1. Nb<sub>3</sub>PdRh<sub>2</sub> (space group No. 123): r²SCAN D(E<sub>F</sub>) 0.78 per eV per atom
2. ordered Sr<sub>0.5</sub>Ca<sub>0.5</sub>CuZn (space group No. 164): r²SCAN D(E<sub>F</sub>) 0.51 per eV per atom
3. HfPdRhZn (space group No. 119): r²SCAN D(E<sub>F</sub>) 0.29 per eV per atom
4. Al<sub>3</sub>MgRh<sub>2</sub> (space group No. 63): r²SCAN D(E<sub>F</sub>) 0.28 per eV per atom
5. CuPd<sub>3</sub>Sb<sub>8</sub> (space group No. 148): r²SCAN D(E<sub>F</sub>) 0.34 per eV per atom
6. La<sub>6</sub>P<sub>2</sub>PtSe<sub>3</sub> (space group No. 12): r2SCAN+rVV10 D(E<sub>F</sub>) 0.54 per eV per atom
7. Pt<sub>6</sub>SbY (space group No. 123): r²SCAN D(E<sub>F</sub>) 0.36 per eV per atom
8. Y3Pt2AgIn3 (space group P-62m): r²SCAN D(E<sub>F</sub>) 0.44 per eV per atom